{"formula": "Si(100)-(2×1) with every dimer capped by one OH and one H, the OH groups aligned on one side of the row", "case": "Si atom (in SiH2; bonded to 2 H, and to O and Si of the surface) of reacted SiH2 (turned into H3OSi (with OH from the slab, on Si)), coverage 0.85 × 10¹⁴ cm⁻²", "xc": "PBEsol ΔSCF on r2SCAN+rVV10 geometries", "remark": "its lab check passed, but had no case like this; the surface is metastable, as it has a lower form; other products may be lower", "Si 2p3/2 core ionization energy (relative to the vacuum level of the surface with no adsorbate, calibrated using one experimental peak) [eV]": 104.97, "Si 2p3/2 binding energy shift relative to the substrate peak [eV]": 1.26}
{"formula": "hydroxylated monoclinic HfO2(-111), with 2.3 terminal OH and 2.3 bridging OH per nm²", "case": "Si atom (in H3OSi; bonded to 2 H and O, and to 2 O of the surface) of the adsorbed product of the step O-SiH2(NEt2)* + H2O → O-SiH2(OH)* + HNEt2 (earlier: SiH2(NEt2)2 binds at O-H and loses NEt2 as HNEt2), coverage 0.76 per nm²", "xc": "r2SCAN ΔSCF on r2SCAN+rVV10 geometries", "remark": "its lab check passed, but had no case like this; the product may have lower forms", "Si 2p3/2 core ionization energy (relative to the vacuum level of the surface with no adsorbate, calibrated using one experimental peak) [eV]": 106.65}